Calculated properties

Within DFT-PBEsol, an Y3RhPd2Sn3(10-10) slab (P-62m) (film thickness 13.0 Å) is found to have an electron work function of 3.32 eV.

Within DFT-PBEsol, SnSe3 (P21/m) is found to have a volume per atom of 26.5 A^3/atom.

Within rVV10, an atomically thin sheet of Sn2Te2Se (R-3m) (2L) is found to have an electron work function of 5.08 eV.

Within DFT-r2SCAN, CdZn7S6Se2 (Cm) is found to have an a-axis length of 26.38 Å, a b-axis lattice constant of 3.892 Å and a cell parameter along the c axis of 6.774 Å.

Within mBEEF, a neutral Ni vacancy (Vac_Ni) in V2Ir9Ni (P4/mmm) (pure-element reservoirs, 48-atom supercell) (remark: doubtful: it includes the strain energy of another functional's geometry) is found to have an E_form of 2.00 eV.

a SrAuBi(110) slab (F-43m) (film thickness 12.5 Å) was studied in DFT-r2SCAN, where its specific surface energy equals 0.56 J m-2.

Within DFT-r2SCAN, a Sr2Bi2O2Se3(010) slab (C2/m) (film thickness 8.1 Å) is found to have an average distance from each atom to its closest neighbor of 2.357 Å, a vertical distance between the film's topmost and bottommost nuclei of 6.486 Å and a shortest interatomic distance d_min of 2.048 Å.

Within DD-r²SCANH, a substitutional Cd impurity at the W site (Cd_W) in tetragonal tungstic oxide (P4/ncc) (1/8 substitution) is found to have a largest local spin magnetic moment μ_spin of 1.156 μ_B.

Within DFT-r2SCAN, a neutral Y vacancy (V_Y) in BaYB12 (Fm-3m) (pure-element reservoirs, 56-atom supercell) is found to have an E_form of 3.97 eV.

Within DFT-r2SCAN, a neutral Ir-on-Zn antisite defect (Ir_Zn) (site 3 of 4) in IrCuZn6 (Pmm2) (simulation box of 32 atoms) is found to have an average outward breathing displacement of the defect's nearest neighbours of -0.007 Å and a largest displacement magnitude among host-lattice atoms of 0.098 Å.

Within DFT-r2SCAN, Sn2GeSi4C3 (Cm) is found to have a density of states within about 0.4 eV of the Fermi energy of 0.159 states/eV per atom.

A neutral Nb-on-Cu antisite defect (Nb_Cu) in NbRh2Cu (P4/mmm) (pure-element reservoirs, 32-atom supercell) was studied in DFT-r2SCAN, where its E_form equals 0.74 eV.

Within DFT-r2SCAN, a neutral Hf vacancy (site 1 of 3) in Hf5Te8 (C2/m) (26-atom cell) is found to have an average outward breathing displacement of the defect's nearest neighbours of -0.040 Å and a largest displacement magnitude among host-lattice atoms of 0.136 Å.

Within DFT-r2SCAN, the (110) surface of Ni2CuSb (Fm-3m) (6.3 Å film) is found to have an electron work function of 4.65 eV.

A neutral P-on-Sb antisite (site 1 of 2) in In3P2Sb (P3m1) (48-atom cell, from the pure elements) was studied in r²SCAN+D4, where its E_form equals -0.51 eV.

Within SCAN+rVV10, a substitutional Zn impurity at the Tl site (Zn_Tl) in Tl2ReCl6 (Fm-3m) (1/8 substitution) (remark: not the ground state; doubtful: it includes the strain energy of another functional's geometry) is found to have a ΔE_sub of 2.57 eV.

Within mBEEF, Hf3S2Se2Te2 (C2) (remark: doubtful: it includes the strain energy of another functional's geometry) is found to have an enthalpy of formation of -1.32 eV per atom.

Ca2Pt6Si3 (P31m) was studied in DFT (LDA), where its density of states within about 0.4 eV of the Fermi energy equals 0.393 states/eV per atom.

The (010) facet of europium dichloride (EuCl2) (Pnma) (film thickness 6.6 Å) was studied in HSE03, where its largest local spin magnetic moment μ_spin equals 6.932 μ_B.

Within DFT-r2SCAN, YBi3Mo4N12 (C2) is found to have a density of 6.657 g/cm3, an average distance from each atom to its closest neighbor of 1.923 Å, an a-axis length of 10.88 Å, a b-axis lattice constant of 9.861 Å, a cell parameter along the c axis of 6.186 Å and an interaxial angle β in the conventional cell of 107.7 deg.

A neutral Al vacancy (V_Al) (site 2 of 5) in GaAl5P2As4 (P3m1) (simulation box of 48 atoms) was studied in DFT-PBEsol (remark: doubtful: the moment doesn't fit the electron count, so bands are partly filled on this k-mesh), where its total spin moment per cell equals 0.862 μ_B and its largest local spin magnetic moment μ_spin equals 0.198 μ_B.

Sc4GeN3 (P63/mmc) was studied in DFT-HSE06, where its bulk modulus B0 equals 163 GPa.

Within DFT (LDA), a neutral Te vacancy (site 4 of 4) in Cu3Ga3Se2Te4 (Cc) (24-atom cell, from the pure elements) (remark: doubtful: it includes the strain energy of another functional's geometry) is found to have an E_form of 2.57 eV.

Within r²SCAN+D4, a substitutional Zn impurity at the Si site (Zn_Si) (site 3 of 5) in 15R-carborundum (R3m) (1/35 substitution) is found to have a ΔE_sub of 4.74 eV.

Pd2Ni2SnGe (P-1) was studied in MACE-MPA-0 (machine-learned potential), where its bulk modulus B0 equals 135 GPa.

an Y2CuAl3(11-20) slab (P3m1) (film thickness 6.6 Å) was studied in DFT-PBEsol, where its electron work function equals 3.92 eV.

Within DFT-r2SCAN, an atomically thin sheet of BiSbSeTe2 is found to have an a-axis length of 4.262 Å, a b-axis lattice constant of 11.30 Å and a separation of the outermost nuclei along the surface normal of 7.220 Å.

Within DFT-r2SCAN, a substitutional Zr impurity at the Hf site (Zr_Hf) in NaLaHf2O6 (Imm2) (1/8 substitution) is found to have an a-axis length of 5.772 Å, a b-axis lattice constant of 8.051 Å, a cell parameter along the c axis of 5.725 Å, an average nearest-neighbor distance at the 6-coordinate dopant site of 2.093 Å and a ΔV_atom/V_atom of 0.235 %.

A sheet of LaHCl2 (R3m) (1 layer) was studied in rVV10, where its valence band maximum below the vacuum level equals 7.71 eV.

Within HSEsol, a neutral Ni-on-Au antisite defect (Ni_Au) in Ni2AuSn2 (P3m1) (simulation box of 30 atoms) is found to have a density of states within about 0.4 eV of the Fermi energy of 0.310 states/eV per atom.

Within TM, a substitutional Sn impurity at the Ge site (Sn_Ge) (site 1 of 3) in Sc2Pt3IrGe4 (C222) (1/12 substitution) (remark: doubtful: it includes the strain energy of another functional's geometry) is found to have a ΔE_sub of 0.14 eV.

Within DFT-r2SCAN, ordered CdS0.25Se0.75 (C2/m) is found to have a volume per atom of 22.3 A^3/atom.